Simulation summary

tetragonal Nb5S4 (space group I4/m, #87), (110) surface plane
functional: r2SCAN meta-GGA
hydrogen adsorption energy calculated with the r²SCAN functional: -0.14 eV

orthorhombic B4HgMo5 (space group Pmmm, #47), (001) surface plane, slab: large
functional: r2SCAN meta-GGA
hydrogen adsorption energy calculated with the r²SCAN functional: -0.72 eV
r2SCAN Ead(OH): -1.32 eV
atomic hydrogen adsorption energy minus OH adsorption energy from the r²SCAN meta-GGA: 0.60 eV

monoclinic MnNb3O6 (space group C2/m, #12), (11-1) surface plane
functional: r2SCAN meta-GGA
hydrogen adsorption energy calculated with the r²SCAN functional: -0.30 eV
r2SCAN Ead(OH): -1.62 eV
atomic hydrogen adsorption energy minus OH adsorption energy from the r²SCAN meta-GGA: 1.32 eV

BaRu2O6 (space group P-31m), (0001) surface, slab: large
functional: r2SCAN meta-GGA
hydrogen adsorption energy calculated with the r²SCAN functional: -0.95 eV
r2SCAN Ead(CH3): 0.34 eV
atomic hydrogen adsorption energy minus CH3 adsorption energy from the r²SCAN meta-GGA: -1.29 eV

trigonal Cu3PbS4 (space group P3m1, #156), (0001) surface plane, slab: large
functional: r2SCAN meta-GGA
hydrogen adsorption energy calculated with the r²SCAN functional: 0.19 eV

orthorhombic ORuZr3 (space group Cmcm, #63), (010) surface plane
functional: r2SCAN meta-GGA
hydrogen adsorption energy calculated with the r²SCAN functional: -1.119 eV

tetragonal AlIr2O6 (space group P42/mnm, #136), (110) surface plane, slab: large
functional: r2SCAN meta-GGA
hydrogen adsorption energy calculated with the r²SCAN functional: -1.98 eV
r2SCAN Ead(CH3): -0.84 eV
atomic hydrogen adsorption energy minus CH3 adsorption energy from the r²SCAN meta-GGA: -1.15 eV

Zr2TiN2 (space group C2/m), (010) surface
functional: r2SCAN meta-GGA
hydrogen adsorption energy calculated with the r²SCAN functional: -1.04 eV
r2SCAN Ead(OH): -2.255 eV
atomic hydrogen adsorption energy minus OH adsorption energy from the r²SCAN meta-GGA: 1.21 eV

monoclinic Ca2N3Tc (space group C2/c, #15), (100) surface plane
functional: r2SCAN meta-GGA
hydrogen adsorption energy calculated with the r²SCAN functional: -0.56 eV
sulfur adsorption energy calculated with the r²SCAN functional: -2.11 eV
hydrogen adsorption energy minus sulfur adsorption energy with the r2SCAN meta-GGA functional: 1.55 eV

ZrGe (space group Pnma), (101) surface, slab: large
functional: r2SCAN meta-GGA
hydrogen adsorption energy calculated with the r²SCAN functional: -1.03 eV

cubic CaO4Pd3 (space group Pm-3n, #223), (211) surface plane
functional: r2SCAN meta-GGA
hydrogen adsorption energy calculated with the r²SCAN functional: -1.25 eV
r2SCAN Ead(CO): -1.739 eV
atomic hydrogen adsorption energy minus CO adsorption energy from the r²SCAN meta-GGA: 0.49 eV

rhombohedral AlOs3U2 (space group R-3m, #166), (11-20) surface plane
functional: r2SCAN meta-GGA
hydrogen adsorption energy calculated with the r²SCAN functional: -0.97 eV
sulfur adsorption energy calculated with the r²SCAN functional: -2.62 eV
hydrogen adsorption energy minus sulfur adsorption energy with the r2SCAN meta-GGA functional: 1.65 eV

hexagonal BCo3CuLu (space group P6/mmm, #191), (0001) surface plane
functional: r2SCAN meta-GGA
hydrogen adsorption energy calculated with the r²SCAN functional: -0.69 eV
sulfur adsorption energy calculated with the r²SCAN functional: -2.51 eV
hydrogen adsorption energy minus sulfur adsorption energy with the r2SCAN meta-GGA functional: 1.82 eV

trigonal Te2Tl3 (space group P-3m1, #164), (10-11) surface plane
functional: r2SCAN meta-GGA
hydrogen adsorption energy calculated with the r²SCAN functional: 0.464 eV

tetragonal CHf4N (space group I41md, #109), (101) surface plane
functional: r2SCAN meta-GGA
hydrogen adsorption energy calculated with the r²SCAN functional: -1.56 eV

NbMn2 (space group P63/mmc), (10-10) surface
functional: r2SCAN meta-GGA
hydrogen adsorption energy calculated with the r²SCAN functional: -0.97 eV
r2SCAN Ead(OH): -1.84 eV
atomic hydrogen adsorption energy minus OH adsorption energy from the r²SCAN meta-GGA: 0.87 eV

orthorhombic CoTe2 (space group Pnnm, #58), (120) surface plane
functional: r2SCAN meta-GGA
hydrogen adsorption energy calculated with the r²SCAN functional: 0.12 eV
nitrogen adsorption energy calculated with the r²SCAN functional: 2.13 eV
hydrogen adsorption energy minus nitrogen adsorption energy with the r2SCAN meta-GGA functional: -2.009 eV

orthorhombic B3HfNb (space group Cmcm, #63), (010) surface plane
functional: r2SCAN meta-GGA
hydrogen adsorption energy calculated with the r²SCAN functional: -1.09 eV
r2SCAN Ead(OH): -2.121 eV
atomic hydrogen adsorption energy minus OH adsorption energy from the r²SCAN meta-GGA: 1.03 eV

tetragonal BiHf2 (space group I4/mmm, #139), (001) surface plane
functional: r2SCAN meta-GGA
hydrogen adsorption energy calculated with the r²SCAN functional: -0.04 eV
nitrogen adsorption energy calculated with the r²SCAN functional: -0.57 eV
hydrogen adsorption energy minus nitrogen adsorption energy with the r2SCAN meta-GGA functional: 0.53 eV

monoclinic C5Ti6 (space group C2/m, #12), (131) surface plane, slab: large
functional: r2SCAN meta-GGA
hydrogen adsorption energy calculated with the r²SCAN functional: -1.216 eV

tetragonal HgZr (space group P4/mmm, #123), (101) surface plane
functional: r2SCAN meta-GGA
hydrogen adsorption energy calculated with the r²SCAN functional: -0.82 eV

monoclinic Bi3La8Sb3 (space group C2, #5), (111) surface plane
functional: r2SCAN meta-GGA
hydrogen adsorption energy calculated with the r²SCAN functional: -0.93 eV
sulfur adsorption energy calculated with the r²SCAN functional: -4.03 eV
hydrogen adsorption energy minus sulfur adsorption energy with the r2SCAN meta-GGA functional: 3.10 eV

Hf2Ni2Pd (space group I4/mmm), slab: large
functional: r2SCAN meta-GGA
hydrogen adsorption energy calculated with the r²SCAN functional: -0.90 eV

fcc Li, (111) surface plane, slab: large
functional: r2SCAN meta-GGA
hydrogen adsorption energy calculated with the r²SCAN functional: -0.545 eV